Computed values

Q: What does CCSD(T)//PBE0-D3(BJ) give for the gas-phase reaction Sn(tBu)(NMe2)3 → SnH(tBu)(NMe2)2 + MeN=CH2 (remark: not checked against measurements)?
A: The activation enthalpy at 298 K (one step) is 231.2 kJ/mol.

Q: What does ωB97M-V//ωB97X-D3(BJ) give for the dissociative (e,2e) reaction of gas-phase As(O)H leading to neutral AsH and the O⁺ ion (remark: not checked against measurements)?
A: The thermochemical threshold energy at 0 K is 18.34 eV.